Simulation summary

1. clean (110) surface of tantalum, C atom (in C8H10O2Ru; bonded to 2 H, C and Ru; one of 2 alike) of the adsorbed product of the step Ru(dmbd)(CO)3 → Ru(dmbd)(CO)2* + CO* (dmbd = 2,3-dimethylbutadiene), surface concentration Γ = 0.81 nm⁻²: RPBE ΔSCF on r2SCAN+rVV10 geometries (remark: not checked against measurements; the product may have lower forms) core-level C 1s binding-energy shift (relative to C bonded to 2 H, C and Ru in gaseous Ru(dmbd)(CO)3, after adding the adsorbate-free surface's work function) -1.42 eV
2. amorphous SiO$_2$ with a surface OH density of 4.1 nm⁻², C atom (in a molecule with no bond to the surface; bonded to O and 2 C; one of 2 alike) of intact adsorbed acetylacetone (enol), surface concentration Γ = 0.69 nm⁻²: HSE06 ΔSCF on r2SCAN+rVV10 geometries (remark: not checked against measurements; one small patch, and a learned potential made the glass; the surface is metastable, as it has a lower form) C 1s CLS (ref. C in gas-phase acacH, bonded to O and 2 C, heavy-neighbour distances 1.25, 1.43 and 1.50 Å) 0.07 eV
3. hydroxylated α-Al2O3(0001), with 15.3 bridging OH per nm², C atom (bonded to 3 H and Ga) of intact adsorbed GaMe, coverage 0.73 per nm²: r2SCAN ΔSCF on r2SCAN+rVV10 geometries (remark: not checked against measurements) core-level C 1s binding-energy shift (relative to C bonded to 3 H and Ga in gaseous GaMe) -1.54 eV, initial-state part of the C 1s shift (relative to C bonded to 3 H and Ga in gaseous GaMe) -0.45 eV, final-state (screening) part of the C 1s shift (relative to C bonded to 3 H and Ga in gaseous GaMe) -1.09 eV
4. amorphous HfO$_2$ with a surface OH density of 6.7 nm⁻², C atom (in C6H18HfN3; bonded to 3 H and N; one of 6 alike) of the adsorbed product of the step O-H* + Hf(NMe2)4 → O-Hf(NMe2)3* + HNMe2, surface concentration Γ = 0.84 nm⁻²: r2SCAN ΔSCF on r2SCAN+rVV10 geometries (remark: not checked against measurements; one small patch, and a learned potential made the glass; the product may have lower forms) ΔE$_B$(C 1s) vs. C bonded to 3 H and 1 N in Hf(NMe2)4(g) -0.79 eV, C 1s binding-energy shift excluding final-state relaxation (reference: C bonded to 3 H and N in the gas-phase Hf(NMe2)4 precursor) -0.08 eV, core-hole screening contribution to the C 1s core-level shift with respect to C bound to 3 H and N in gas-phase TDMAH -0.71 eV